DFT results

[EAM (force field)] hexagonal Au2Al [P6_3/mmc]: volume = 17 Å³/atom